r2SCAN+rVV10 gives the etch step *PH + HBr(g) → Br (on 1 Ga) + *PH-H (HBr splitting its H-Br bond; once the site has reacted with 1 HBr) on bare GaP(110) (1.25 nm² cell) a d(P–H) of the new bond in the product of 1.41 angstrom.